First-principles data

Crystal; Space group; Case; Functional; Remark; Result
lanthanum aluminum silicide (La₂AlSi); #11; -; r2SCAN; -; "n(Si 3p) per atom summed over filled states 3.0; Si 3p-band center vs. E_F (occupied states) -2.15 eV"
3R-WSe₂; -; Wᵢ; HSE06; further charges may be stable; "double donor level (2+/1+) above E_v 0.52 eV; double donor level (2+/1+) below E_c 1.02 eV; donor level (1+/0) above E_v 1.03 eV; donor level (1+/0) below E_c 0.51 eV"
BaBi(PO₄)₂; #147; -; r2SCAN; -; "convex hull distance ΔE_hull 92 meV per atom; E_coh 5.15 eV/atom; crystallographic density D_x 5.06 g/cm^3; energy of formation including the spin-orbit interaction -2.291 eV/atom"
lead zirconium titanium oxide (Pb₂ZrTiO₆); #160; W_{Ti}; r2SCAN with HSE06 band edges; -; "double donor level (2+/1+) above E_v 3.08 eV; double donor level (2+/1+) below E_c 0.80 eV; donor level (1+/0) above E_v 3.34 eV; donor level (1+/0) below E_c 0.54 eV; acceptor level (0/1-) above E_v 3.43 eV; acceptor level (0/1-) below E_c 0.46 eV"
Y2IrAuGa4; Amm2; 197Au Mössbauer spectrum; r2SCAN; -; "nuclear quadrupole splitting of Au 1.64 mm/s; EFG tensor eigenvalue V_zz for Au 15.1 ×10²¹ V/m²; Au-site field-gradient asymmetry parameter 0.36"
lithium uranium neptunium nitride (Li₂UNpN₄); #119; 237Np Mössbauer spectrum; r2SCAN; -; Np Mössbauer shift δ (w.r.t. NpAl₂) -15 mm/s
Rb₂Zn₂AsP; #187; As_{Zn}, Wyckoff position 1c at (1/3, 2/3, 0); HSE06; further charges may be stable; "acceptor level (0/1-) above E_v 0.96 eV; acceptor level (0/1-) below E_c 0.22 eV"
Cd3O2S; Cc; S on Cd's site, site 4a at 0 0.08 0, in the growth that favours it most; r2SCAN with HSE06 band edges; further charges may be stable; ΔH_f (E_F = E_VBM + E_g/2) 0.81 eV
Mg-Rh-Pd compound MgRhPd₁₄; #38; -; r2SCAN + spin-orbit coupling; -; "MAE/V 0.17 MJ/m³; magneto-crystalline anisotropy energy E_MCA 0.25 meV per magnetic atom; μ₀H_a 1.5 T; magnetic hardness parameter 1.65; upper bound on (BH)_max 15 kJ/m³"
Fr-Au-Ga compound FrAuGa; #64; -; r2SCAN; -; "EFG tensor eigenvalue V_zz for Au -50.0 ×10²¹ V/m²; Au-site field-gradient asymmetry parameter 0.18; abs(C_Q) for Au 661 MHz; highest nuclear quadrupole resonance frequency of gold 332 MHz"
Sr2PtAuGa4; Amm2; -; r2SCAN; -; "EFG tensor eigenvalue V_zz for Pt -11.8 ×10²¹ V/m²; Pt-site field-gradient asymmetry parameter 0.96; EFG tensor eigenvalue V_zz for Au -10.8 ×10²¹ V/m²; Au-site field-gradient asymmetry parameter 0.93; abs(C_Q) for Au 142 MHz; highest nuclear quadrupole resonance frequency of gold 80.9 MHz"
V-Ni-Ir compound VNi₄Ir; #12; -; r2SCAN + spin-orbit coupling; -; "MAE/V 2.63 MJ/m³; magneto-crystalline anisotropy energy E_MCA 0.28 meV per magnetic atom"
thoreaulite (SnTa₂O₆); -; W_{Ta}; r2SCAN with HSE06 band edges; -; "ZPL (h⁺ capture at q = 0) 2.02 eV; reorganisation energy λ for hole capture by a centre of charge 0 0.80 eV; mean phonon energy E_ph for capture of a hole by the 0 charge state 85 meV; lower limit of the Huang-Rhys parameter for hole capture at q = 0 9.5; ΔE_b (classical, nonradiative hole capture, q = 0) 0.46 eV; luminescence band maximum for radiative capture of a hole by the defect with charge 0 1.21 eV"
Sc4Te5S; C2/m; holes; r2SCAN + spin-orbit coupling; The undoped crystal's own electrons and holes change the coefficient by 10 μV/K or more up to 10²¹ per cm³ at 300 K, up to 10²¹ at 600 K and up to 10²¹ at 900 K, and the second set's often at heavier doping and lower temperature too. Those values, of which some even have their sign reversed, hang on the overlap, and on giving electrons and holes the same relaxation time. r2SCAN can close a real gap; "S at carrier concentration 1e+18 cm⁻³ and T = 900 K -5 μV K⁻¹; S at carrier concentration 1e+19 cm⁻³ and T = 900 K -5 μV K⁻¹; S at carrier concentration 1e+20 cm⁻³ and T = 900 K -1 μV K⁻¹"
Zr-Co-Al compound Zr₂Co₂Al; #65; -; r2SCAN + spin-orbit coupling; -; "orbital magnetic moment of zirconium with spins along c -0.006 μ_B; Zr orbital moment for magnetization along the b axis -0.009 μ_B"
Sr-Rh-Au compound Sr₆Rh₂Au; #162; -; r2SCAN; -; "EFG tensor eigenvalue V_zz for Au -1.14 ×10²¹ V/m²; Au-site field-gradient asymmetry parameter 0.00; abs(C_Q) for Au 15.0 MHz; highest nuclear quadrupole resonance frequency of gold 7.52 MHz"